| compound | system | theory | remark | result |
|---|---|---|---|---|
| O vacancy with 2 added H atoms near the amorphous La2O3/amorphous SiO2 interface | 6.0 Å into the a-SiO2 from interface 1 | r²SCAN | one site in one model; one charge is only metastable; the same calculation in HSE06 missed its lab check | +1/0 trap level above the valence band edge of amorphous La2O3 -1.64 eV |
| oxygen vacancy (V_O) close to the interface between amorphous La2O3 and amorphous HfO2 | distance to interface 2 = 4.5 Å, in a-La2O3, La coordination number 4 | r²SCAN | one site in one model; not converged with the cell's size; a lower structure may be missing; the same calculation in HSE06 missed its lab check | +2/+1 trap level above the valence band edge of amorphous La2O3 2.49 eV |